First-principles data

Calculations on a complex of added sulfur and a trivalent carbon center (back-bonded to three Si) near the interface in SiO$_2$-covered polar-face 4H-SiC (0.9 Å deep in 4H-SiC, interface 2, C-face (000-1) 4H-SiC/SiO$_2$) with TASK (remark: one site in one model; a lower structure may be missing; its depth differs with its charge; the same calculation in HSE06 missed its lab check) yield a defect level (+1/0) above E$_V$ of 4H-SiC of 0.34 eV and a defect level (0/-1) above E$_V$ of 4H-SiC of 1.73 eV. With HISS, we obtain for an interstitial C defect in the near-interface region of an Al$_2$O$_3$/4H-SiC(0001) stack (4.0 Å past interface 2 into amorphous Al$_2$O$_3$ on the 4H-SiC(000-1) C face, bonds to 1 Al and 2 O when charged +2, to 5 Al when charged -4) (remark: one site in one model; a metastable level in HSE06; the glass itself may hold the carrier; includes a wider rearrangement of the stack; not converged with the cell's size; its depth differs with its charge; the same calculation in HSE06 missed its lab check) a defect level (0/-1) above E$_V$ of 4H-SiC of 3.32 eV.